Within r2SCAN on r2SCAN+rVV10 geometries, an F atom (bonded to Ti of the surface; F-surface Ti 1.77 Å) of reacted XeF2 (split into Xe (with no bond to the surface) and 2 × F (on Ti)) on pristine anatase TiO2(101) (coverage 0.86 per nm²) (remark: other products may be lower) is found to have a Bader atomic charge q(F) in the electronic ground state of -0.61 e, a final-state partial charge on F from Bader analysis, including the charge of the core hole of 0.04 e and a screening electrons gained by the adsorbate with the core hole (Bader count, which overstates charge transfer) of 0.32. Within r2SCAN on r2SCAN+rVV10 geometries, an F atom (bonded to Mo; F-Mo 1.80 Å; one of 2 alike) of intact adsorbed MoF6 on fluorine-terminated m-HfO2(001) with a bridging F density of 7.6 nm⁻² (coverage 0.95 per nm²) (remark: one of several forms of this termination; the surface is metastable, as it has a lower form; partly dissociated, with a bond stretched by over 18%; at best metastable, as a reacted form is lower; less sure, as electrons probably drifted into a level that the hole pulls down) is found to have a final-state partial charge on F from Bader analysis, including the charge of the core hole of 0.07 e and a screening electrons gained by the adsorbate with the core hole (Bader count, which overstates charge transfer) of 0.34. Within r2SCAN on r2SCAN+rVV10 geometries, an F atom (in F3Si; bonded to Si; one of 3 alike) of reacted SiF4 (split into F3Si (on Ge) and F (on Si)) on bare Si0.5Ge0.5(100), with buckled dimers (p(2×2)) (coverage 0.82 per nm²) (remark: one random arrangement of the alloy; other products may be lower) is found to have a Bader atomic charge q(F) in the electronic ground state of -0.84 e, a final-state partial charge on F from Bader analysis, including the charge of the core hole of -0.02 e, a screening electrons gained by the adsorbate with the core hole (Bader count, which overstates charge transfer) of 0.44 and a max–min spread in initial-state F 1s chemical shifts among like atoms of 0.10 eV. Within r2SCAN on r2SCAN+rVV10 geometries, a surface F atom (bonded to Si of the adsorbate; 0.3 Å above the adsorbate-free surface's top heavy atom) beside reacted SiMe3Cl (split into C3H9FSi (with F from the slab, with no bond to the surface) and Cl (on In)) on fluorinated bixbyite In2O3(111) with a bridging fluorine density of 3.4 × 10¹⁴ cm⁻² (coverage 0.56 per nm²) (remark: other products may be lower) is found to have a Bader atomic charge q(F) in the electronic ground state of -0.88 e and a final-state partial charge on F from Bader analysis, including the charge of the core hole of -0.07 e. An F atom (in F5W; bonded to W; F-W 1.86 Å) of reacted WF6 (split into F5W (on Ga and O) and F (on Ga)) on clean (010) surface of β-Ga2O3 (coverage 0.73 per nm²) was studied in r2SCAN on r2SCAN+rVV10 geometries (remark: the surface is metastable, as it has a lower form; other products may be lower), where its Bader atomic charge q(F) in the electronic ground state equals -0.56 e. F trapped at a vacancy of Nb in NbC [Fm-3m] (F next to 5 Nb and 7 C, host C displaced off the lattice sites) was studied in r²SCAN, where its net Bader charge of fluorine equals -0.86 e and its V_Bader(F) equals 10.6 Å³.